Calculated properties

Crystal, Case, Method, Remark, Result
(2×1)-reconstructed Si(100) surface with each dimer atom capped by one F, "S atom (in F4S, which has no bond to the surface; bonded to 4 F) of reacted SF6 (split into F4S (with no bond to the surface) and 2 × F (on Si)), surface coverage 0.85 nm⁻²", r2SCAN+rVV10, other products may be lower, shortest bond length S-F 1.55 Å; longest bond length S-F 1.75 Å; height above the adsorbate-free surface's top heavy atom 1.5 Å
bare α-Al2O3 (0001) substrate, "S atom (in F3S; bonded to 3 F, and to O of the surface) of reacted SF4 (split into F3S (on O) and F (on Al)), surface coverage 0.73 nm⁻²", r2SCAN+rVV10, other products may be lower, shortest bond length S-F 1.54 Å; longest bond length S-F 1.60 Å; bond length S-O (to the surface) 2.10 Å; height above the adsorbate-free surface's top heavy atom 1.9 Å